* SrAu2SnSe4 [I222]: SOGGA (remark: doubtful: it includes the strain energy of another functional's geometry) ΔH_f -0.57 eV atom⁻¹
* Nb3WCN3 [P3m1], (11-20) surface, 4.4 Å film: HSE12s average DOS within approximately ±0.2 eV of the Fermi level 0.568 states/eV per atom
* ferroelectric LiNbO3 [R3c], neutral F_i defect, 40-atom supercell: sX-LDA (remark: doubtful) theoretical maximum gap around the Fermi energy 3.000 eV; vs experiment: undoped LiNbO3 (trigonal, R3c): band gap 4.0 eV
* Cs2PuO2Cl4 [C2/m]: PBEsol+SOC total magnetic moment per atom 0.18 μB/atom
* AgCd [Pm-3m]: DFT (PBEsol) average DOS within approximately ±0.2 eV of the Fermi level 0.254 states/eV per atom, average v_F 15.13 10⁵ m/s
* Cd4Zn3S5Te2 [R3m], neutral Te_Cd defect (site 2 of 4), 42-site supercell, all Δμ = 0 relative to the elemental phases: PET-OMAD-S (machine-learned potential) E_f 2.87 eV
* CaFeC [P4/nmm], (101) surface, 12.6 Å film: optB86b-vdW vacuum work function 3.93 eV
* V2Mo(110) [I4/mmm], 12.8 Å thick: mBEEF theoretical energy band gap 0.00 eV
* Cu3AgGe2S6 [P1]: DFT (PBEsol) average DOS within approximately ±0.4 eV of the Fermi level 0.151 states/eV per atom, energy of mixing ΔE_mix (reference states: Cu2GeS3 and Ag2GeS3, both in space group Imm2) 6.132 meV atom⁻¹
* ordered Cd0.5Zn0.5GeAs2 [I-4]: PET-OMAD-S (machine-learned potential) ΔH_f -0.08 eV atom⁻¹
* TlCdSbBr6 [P312], neutral H_i defect, 27-atom supercell: DFT (r2SCAN) largest displacement of a host atom 0.976 Å
* Hf2Pt2S3Se5, As substituting for S (site 1 of 3) in a sheet, 1 in 9: hybrid DFT (HSE06) E_vac − E_VBM 6.11 eV
* Ca8As5P [I-4], neutral As interstitial, 28-atom cell, from the pure elements: DFT (PBEsol) E_f 0.28 eV
* B2PAs [Cm], neutral V_As defect, biaxially strained by +1.2% in the (10-10) plane ({211} in cubic notation), cell of 36 atoms, elemental reference states: rev-vdW-DF2 (remark: doubtful: it includes the strain energy of another functional's geometry) E_f 5.08 eV
* Fe8Zn [I4/mmm]: hybrid DFT (HSE06) average DOS within approximately ±0.2 eV of the Fermi level 0.413 states/eV per atom, spin polarization around the Fermi energy -39.46 %, largest local magnetic moment (spin contribution) 3.031 μB
* Ba2NiGe(11-20) [R3m], 4.3 Å thick: DFT (r2SCAN) average DOS within approximately ±0.2 eV of the Fermi level 1.118 states/eV per atom
* HfTiCoIn(110) [P4mm], 8.4 Å thick: DFT (r2SCAN) (remark: doubtful) average DOS within approximately ±0.2 eV of the Fermi level 0.697 states/eV per atom, spin polarization around the Fermi energy -0.45 %, largest local magnetic moment (spin contribution) 1.161 μB
* HPbOI [Pnma], (010) surface, 10.4 Å film: hybrid DFT (HSE06) E_vac − E_VBM 5.91 eV
* Ni4Ag3In3 [P-3m1], neutral In_Ag defect (11-fold site), 30-atom supercell: v2-sregTM average DOS within approximately ±0.4 eV of the Fermi level 0.576 states/eV per atom
* Cd2MgZn3O6 [Cm]: SCAN+rVV10 orientationally averaged effective hole mass (harmonic average) 0.537 m₀
* Au3GeSb(010) [P-1], 18.7 Å thick: hybrid DFT (HSE06) theoretical energy band gap 0.00 eV
* MgBiS2Br, (100) film, about 13 Å thick (on the ordered crystal's own axes), with In for the outermost Bi: DFT (PBEsol) electron affinity (EA) 3.80 eV
* ordered PbS0.75Se0.25(010) [P21/m], 8.4 Å thick: HISS+SOC E_vac − E_VBM 5.28 eV
* GaAl6P6As [R3m], neutral V_P defect (site 2 of 6), 42-atom supercell: DFT (PBEsol) (remark: doubtful) total spin magnetic moment of the cell 0.374 μB, largest local magnetic moment (spin contribution) 0.035 μB